First-principles data

When gaseous MoO2Br (name: bromodioxomolybdenum) is calculated with binary-encounter-Bethe (BEB) theory on Hartree-Fock orbitals with an ωB97M-V threshold (remark: not checked against measurements; Hartree-Fock's electronic state may differ from DFT's), the electron-impact ionisation rate coefficient for Maxwellian electrons at kT = 2 eV is 1.8e-16 m³/s, the electron-impact ionisation rate coefficient for Maxwellian electrons at kT = 3 eV is 1.6e-15 m³/s, the electron-impact ionisation rate coefficient for Maxwellian electrons at kT = 5 eV is 1.2e-14 m³/s and the electron-impact ionisation rate coefficient for Maxwellian electrons at kT = 10 eV is 6.4e-14 m³/s.